First-principles data

* CsPrS2 in R-3m, S vacancy: DD-RSH-CAM (remark: further charges may be stable; 4f levels left out) ε(+2/+1) − E$_{v}$ 2.76 eV, E$_{c}$ − ε(+2/+1) 0.95 eV
* ordered In$_{0.75}$Al$_{0.25}$As in #215, C$_\text{As}$: r2SCAN+rVV10 with HSE06 band edges ε(0/−1) − E$_{v}$ 0.04 eV, E$_{c}$ − ε(0/−1) 0.99 eV
* BiB$_{3}$O$_{6}$ (bismuth triborate) in #29, Ge$_\text{B}$, site 4a: 0.0 0.82 0.08: r2SCAN with HSE06 band edges ε(+1/−1) − E$_{v}$ 4.07 eV, E$_{c}$ − ε(+1/−1) 1.30 eV
* monoclinic HfO2 in P21/c, Cu on Hf's site: HSE06 hybrid DFT ε(−1/−2) − E$_{v}$ 1.36 eV, E$_{c}$ − ε(−1/−2) 4.35 eV, ε(−2/−3) − E$_{v}$ 4.22 eV, E$_{c}$ − ε(−2/−3) 1.50 eV